formula & case & theory & remark & C_Q(¹⁷O) [MHz] \\
\hline
amorphous InGaZnO4 & O atom (bonded to 2 In and 2 Zn; 3.53 Å from the defect) at interstitial H (charge -1; as a hydroxyl; nearest metals Zn at 2.3 Å, In at 2.4 Å, Zn at 2.4 Å, Zn at 2.5 Å and Zn at 2.8 Å) & LAK on r2SCAN geometries & such values missed their lab check; a learned potential made the glass; it may ionize in a larger cell; metals trap two of the electrons, and in HSE06 such forms are almost never as stable as charge +1; includes a lasting rearrangement of the glass & -2.64 \\